Calculated properties

| Formula | System | Functional | Remark | Result |
|---|---|---|---|---|
| clean Si(111)-2x2, adatom model | reaction H2Se(g) → SeH* + H* (dissociative adsorption; SeH goes to the Si adatom and H to the Si rest atom) at an adatom and the nearest rest atom (bare Si and bare Si), 1.54 nm² slab cell | HSE06-D3(BJ)//r2SCAN+rVV10 | not checked against measurements; its electronic state is in doubt; the surface has already gained unpaired spins | adsorption energy prior to reaction, negative for binding -0.58 eV |
| anatase TiO2(001) without adsorbates | etch step *TiF3 + HF(g) → *TiF3-F + H (on 1 OH) (HF splitting its H-F bond; once the site has reacted with 3 HF), lateral cell area of 1.28 nm² | HSE06-D3(BJ)//r2SCAN+rVV10 | not checked against measurements; the surface is metastable, as it has a lower form | pre-reaction adsorption energy, negative for a bound state -0.62 eV; reaction energy from the separated reactants to the product -0.60 eV |
| otherwise H-terminated diamond (111) surface | reaction H(g) + SiH3* → SiH2* + H2(g) (abstraction by a radical) at a surface C atom, neighbouring C capped by H, 0.88 nm² simulation cell | ωB97M-V//r2SCAN+rVV10 with a CCSD(T) cluster correction | not checked against measurements | adsorption energy prior to reaction, negative for binding 0.07 eV; reaction energy from separated reactants to separated products -0.67 eV; reaction energy from separated reactants to adsorbed products, before desorption -0.73 eV; ΔE_des of the gaseous product 0.06 eV |
| amorphous InGaZnO4 with a surface OH density of 6.9 nm⁻² | reaction O-H* + InMe2(dmp) → O-InMe(dmp)* + CH4 (first ligand exchange; dmp = 3-dimethylaminopropyl), periodic cell with a 1.16 nm² cross section | rev-vdW-DF2//r2SCAN+rVV10 | not checked against measurements; a bond of the adsorbed molecule has already changed; includes a rearrangement of the surface; one patch of a glass that a learned potential made | adsorption energy prior to reaction (negative values indicate binding) -1.01 eV |